formula; symmetry; theory; remark; result
tetragonal Zr2Pd9Ag; P4/mmm, #123; DFT-r2SCAN; -; "interband ε2 (3 eV) 17; interband ε2 (5 eV) 7.5"
SnV2O6; C2/m; DFT-r2SCAN; -; "mean Bader charge (Sn) 2.55 e; mean Bader charge (V) 2.20 e; mean Bader charge (O) -1.16 e"
tetragonal SrPt3As; I4mm, #107; DFT-r2SCAN; -; "nearest neighbours (Pt–As) 2.37 Å; nearest neighbours (Sr–Pt) 3.09 Å"
monoclinic Pd4SnSb; C2/m, #12; DFT-r2SCAN; -; "electrons per atom (filled shells, Sb 5s) 1.6; band centre from the Fermi level (filled shells, Sb 5s) -9.95 eV; electrons per atom (filled shells, Sb 5p) 3.2; band centre from the Fermi level (filled shells, Sb 5p) -4.20 eV"
MgTiCu2; Fm-3m; DFT-r2SCAN; -; "interband ε2 (0.5 eV) 59; interband ε2 (0.75 eV) 47; interband ε2 (1 eV) 34; interband ε2 (1.25 eV) 20; interband ε2 (1.5 eV) 17; interband ε2 (2 eV) 13"
orthorhombic FrLa2F7; Cmmm, #65; DFT-r2SCAN; -; "energy above hull 51 meV/atom; density 4.91 g/cm³; formation energy with spin-orbit coupling -4.118 eV/atom"
tetragonal Pd2Si; P4/nmm, #129; DFT-r2SCAN; -; "mean Bader basin volume (Pd) 16.3 Å³; mean Bader basin volume (Si) 11.1 Å³"
tetragonal BaCa2Ti2H14; I4/mmm, #139; DFT-r2SCAN; -; "mean Bader basin volume (Ba) 24.9 Å³; mean Bader basin volume (Ca) 12.8 Å³; mean Bader basin volume (Ti) 8.5 Å³; mean Bader basin volume (H) 8.3 Å³"
tetragonal Rb2PoBr2Cl4; I4/m, #87; r2SCAN+rVV10; -; "mean Bader basin volume (Rb) 28.8 Å³; mean Bader basin volume (Po) 18.9 Å³; mean Bader basin volume (Br) 38.6 Å³; mean Bader basin volume (Cl) 33.1 Å³"
Ac2MnInO6; C2/m; r2SCAN+U; -; "effective density of valence states at 300 K 1.9e+19 per cm³; distance to the next valence band of its spin 1.66 eV; distance to the valence top of the other spin 1.53 eV"
Ca3PdGa3Si2; P-62m; DFT-r2SCAN; -; "elastic constant (C11) 118 GPa; elastic constant (C12) 39.9 GPa; elastic constant (C13) 44.3 GPa; elastic constant (C33) 145 GPa; elastic constant (C44) 63.6 GPa"
Rb2ReF6; P-3m1; DFT-r2SCAN; -; mean spins with what they induce (Re) 3 μB
tetragonal CrNi12Al3; P4/mmm, #123; DFT-r2SCAN; -; formation energy -0.32 eV/atom
Ba5GaBr5; C2/m; r2SCAN+rVV10; -; "electrons per atom (filled shells, Ba 5p) 5.9; band centre from the Fermi level (filled shells, Ba 5p) -14.80 eV; electrons per atom (filled shells, Ga 4s) 1.6; band centre from the Fermi level (filled shells, Ga 4s) -5.00 eV; electrons per atom (filled shells, Ga 4p) 3.9; band centre from the Fermi level (filled shells, Ga 4p) -0.44 eV"
orthorhombic Sc6Pd5Si; Cmmm, #65; DFT-r2SCAN; -; "colour CIELAB (L*) 69; colour CIELAB (a*) 9; colour CIELAB (b*) 18; colour CIELAB (C*) 20"
monoclinic CsKPbO3; C2/c, #15; DFT-r2SCAN; -; "electrons per atom (filled shells, Cs 5p) 5.9; band centre from the valence band top (filled shells, Cs 5p) -7.12 eV; electrons per atom (filled shells, K 3p) 6.0; band centre from the valence band top (filled shells, K 3p) -11.87 eV; electrons per atom (filled shells, Pb 6s) 1.0; band centre from the valence band top (filled shells, Pb 6s) -6.27 eV"
triclinic Rb2Ag2F7; P-1, #2; DFT-HSE06; -; calculated least direct gap 1.23 eV
cubic Sr6CeO8; Fm-3m, #225; DFT-r2SCAN; -; "electron density of states mass 31 m_e; effective density of conduction states at 300 K 4.3e+21 per cm³; distance to the next conduction band 0.35 eV; hole mass 5.4 m_e; hole density of states mass 22 m_e; effective density of valence states at 300 K 2.7e+21 per cm³"
tetragonal MgTaNi2; P4/mmm, #123; DFT-r2SCAN; -; "interband ε2 (0.5 eV) 63; interband ε2 (0.75 eV) 50; interband ε2 (1 eV) 34; interband ε2 (1.25 eV) 25; interband ε2 (1.5 eV) 20; interband ε2 (2 eV) 14"
orthorhombic Sr2AuGa; Amm2, #38; DFT-r2SCAN; -; "nearest neighbours (Au–Ga) 2.65 Å; nearest neighbours (Sr–Ga) 3.23 Å; nearest neighbours (Sr–Au) 3.24 Å"
orthorhombic Y5TaRu6; Immm, #71; DFT-r2SCAN; -; states at the Fermi level 0.50 per eV per atom
K2YPuO6; Fm-3m; r2SCAN+U; -; volume 15.3 Å³/atom
rhombohedral CuCoO3; R-3, #148; r2SCAN+U; One compound that might be among its lowest competing phases, Cu5Co19O32 (structure by analogy, space group R3m, with 56 atoms in its primitive cell), went uncalculated, so the energy above the hull may be too low; energy above hull 40 meV/atom
trigonal LiAgBr2; P3m1, #156; r2SCAN+rVV10 shifted to the HSE06 gap; -; "onset of direct absorption at 1 per μm 3.48 eV; calculated onset above band gap 0.04 eV; onset of direct absorption at 10 per μm 5.63 eV; direct absorption at 589 nm 0.00 per μm; efficiency of an ideal solar cell 0.5 μm thick by direct absorption 1.3 %"
tetragonal Sr2MgAu3As4; P-4m2, #115; DFT-r2SCAN; -; "states at the Fermi level per eV per atom of its element (Sr 4d) 0.073; states at the Fermi level per eV per atom of its element (Au 5d) 0.064; states at the Fermi level per eV per atom of its element (As 4s) 0.024; states at the Fermi level per eV per atom of its element (As 4p) 0.22"
Ba2AmMoO6; C2/m; r2SCAN+U; -; "mean Bader charge (Ba) 1.58 e; mean Bader charge (Am) 2.09 e; mean Bader charge (Mo) 2.57 e; mean Bader charge (O) -1.30 e"
NiRhSn; P4/nmm; DFT-r2SCAN; -; "states at the Fermi level per eV per atom of its element (Ni 3d) 0.99; states at the Fermi level per eV per atom of its element (Rh 4d) 0.79; states at the Fermi level per eV per atom of its element (Sn 5s) 0.085; states at the Fermi level per eV per atom of its element (Sn 5p) 0.26"
La8PdZn2; C2/m; DFT-r2SCAN; -; "elastic constant (C44) 16.8 GPa; elastic constant (C55) 8.4 GPa; elastic constant (C66) 20.2 GPa; elastic constant (C15) 2.6 GPa; elastic constant (C25) -4.4 GPa; elastic constant (C35) -0.8 GPa"
Zr2BiTe; P21/c; r2SCAN+rVV10; -; "electrons per atom (filled shells, Zr 4d) 3.2; band centre from the Fermi level (filled shells, Zr 4d) -2.00 eV; electrons per atom (filled shells, Bi 6s) 1.6; band centre from the Fermi level (filled shells, Bi 6s) -11.13 eV; electrons per atom (filled shells, Bi 6p) 3.6; band centre from the Fermi level (filled shells, Bi 6p) -2.71 eV"
triclinic AgC3O2N4H3; P-1, #2; r2SCAN+rVV10; -; "elastic constant (C11) 23.6 GPa; elastic constant (C12) 22.7 GPa; elastic constant (C13) 23.7 GPa; elastic constant (C22) 55.8 GPa; elastic constant (C23) 18.9 GPa; elastic constant (C33) 65.9 GPa"
rhombohedral Cr3Fe2Si2; R3m, #160; DFT-r2SCAN; -; "mean Bader charge (Cr) 0.36 e; mean Bader charge (Fe) -0.36 e; mean Bader charge (Si) -0.18 e"
cubic Sr4Bi3; I-43d, #220; r2SCAN+rVV10; -; "electrons per atom (filled shells, Bi 6s) 1.8; band centre from the Fermi level (filled shells, Bi 6s) -9.69 eV; electrons per atom (filled shells, Bi 6p) 4.8; band centre from the Fermi level (filled shells, Bi 6p) -1.04 eV"